dried a-SiO2 with strained, exposed Si sites and 1.4 free OH/nm², reaction O-H* + RuO4 → O-RuO3(OH)*, 1.45 nm² surface unit cell / r2SCAN+rVV10 (remark: this method missed its lab check on barriers; one patch of a glass that a learned potential made; the slab has a lower form) / ΔE‡ (from the adsorbed state) 1.49 eV / E_TS − E(separated reactants) 0.61 eV
Si(100)-(2×1), with one Cl on each dimer atom, etch step (*Si)2SiCl2 + HCl(g) → (*Si)SiCl3 + *SiH (HCl breaking the Si-Si back bond; once the site has reacted with 1 Cl2), 1.18 nm² cell / HSE06-D3(BJ)//r2SCAN+rVV10 with a ωB97M-V cluster correction (remark: r2SCAN+rVV10 missed its lab check on barriers; includes the strain of a crowded layer) / ΔE‡ relative to the adsorbed state 1.85 eV / transition-state energy vs. reactants at infinite separation 1.68 eV / reverse activation energy 2.94 eV / overall energy barrier (largest energy rise from any state to any later state) 1.85 eV